Computed values

SbSc3Te2 (space group C2/m) / r²SCAN+rVV10 / particle elongation (Gibbs–Wulff construction): 1 / flatness of the Wulff polyhedron: 1 / Wulff area fraction of the main facet family: 67 % / mean surface energy of the equilibrium morphology: 0.57 J m-2 / formation energy of a 5 nm nanoparticle: -1.137 eV per atom / equilibrium morphology sphericity: 0.81